formula & case & functional & remark & result \\
\hline
(111)-oriented germanium in which every top surface atom carries one Cl atom & etch step (*Ge)3GeCl + MeOH(g) → (*Ge)3Ge(OCH3) + HCl(g) (MeOH replacing Cl), 1.25 nm² cell & r2SCAN+rVV10 & - & Ge-O distance at the transition state (a bond that the reaction forms) 2.00 Å; Cl-H distance at the transition state (a bond that the reaction forms) 1.86 Å; oxygen–hydrogen separation in the transition state for the bond that breaks 1.02 angstrom; germanium–chlorine separation in the transition state for the bond that breaks 2.84 angstrom \\
(100)-oriented Si₀.₅Ge₀.₅ with a 2×1 surface whose dimer atoms each carry one H & etch step (*Si)2(*SiH)Ge(OH) + H2O(g) → (*Si)2Ge(OH)2 + *SiH2 (H2O breaking the Ge-Si dimer bond), at the Ge that starts bonded to O at 1.81, Si at 2.40, Si at 2.42 and Si at 2.46 Å, whose 2.46 Å bond breaks, 1.22 nm² cell & r2SCAN+rVV10 & one random arrangement of the alloy & Ge-O distance at the transition state (a bond that the reaction forms) 2.12 Å; Si-H distance at the transition state (a bond that the reaction forms) 2.29 Å; oxygen–hydrogen separation in the transition state for the bond that breaks 1.00 angstrom; germanium–silicon separation in the transition state for the bond that breaks 3.22 angstrom \\